Calculated properties

1. 2H-SnS2 in P-3m1, sheet, 3 layers: LDA m_e* 0.37 m0
2. indium monotelluride (InTe) in R3m, No. 160: PBE+D3(BJ) (remark: doubtful: the gap is so narrow that the bands may be inverted) m_e* 0.05 m0 [measured: InTe (tetragonal, I4/mcm): electron mass 0.09 m_e]
3. Sn4SiGe3O16 in Pmm2, No. 25: LDA m_e* 0.18 m0
4. K3Na3Sb2O8 in P2, No. 3: PBEsol m_e* 0.39 m0
5. MoSTe in Cm, No. 8, two-dimensional (2D) nanosheet, 2-layer slab: LDA (remark: doubtful) m_e* 0.82 m0
6. BaSrH3NSe6 in P-62c: LAK (remark: doubtful: the gap is so narrow that the bands may be inverted) m_e* 0.48 m0
7. Sn2SiGeO8 in Immm, No. 71: PBEsol m_e* 0.23 m0
8. YAl3P4 in Cm, No. 8: PBEsol m_e* 0.56 m0
9. Cd3PbSn2S6 in Pm, No. 6: LDA m_e* 0.47 m0
10. BeZn2F6 in C222, No. 21: PBEsol m_e* 0.70 m0